First-principles data

non-crystalline HfO2 carrying 6.7 fluorine atoms per nm² of surface, surface F atom (bonded to 2 Hf; 1.6 Å below the adsorbate-free surface's top heavy atom) beside reacted F2 (split into 2 × F (on Hf)), adsorbed at an areal density of 0.84/nm² | PBEsol ΔSCF on r2SCAN+rVV10 geometries (remark: its lab check passed, but had no case like this; one small patch, and a learned potential made the glass; the surface is metastable, as it has a lower form; other products may be lower) | binding energy Eb of the fluorine 1s level with respect to the vacuum level of the surface without adsorbates (calibrated to one measured line): 690.67 eV
α-cristobalite SiO2(101) surface with 4.9 single silanol groups/nm², reaction O-BH2* + NH3 → O-BH(NH2)* + H2 (co-reactant's ligand exchange; following O-H* + BH3 → O-BH2* + H2; the grafted B is bonded to one O of the surface), lateral cell size 1.63 nm² | HSE06-D3(BJ)//r2SCAN+rVV10 (remark: r2SCAN+rVV10 missed its lab check on barriers) | Ea (from the adsorbed state): 1.17 eV | saddle-point energy relative to the reactant asymptote: -0.22 eV | reverse barrier height measured from the adsorbed product state: 1.13 eV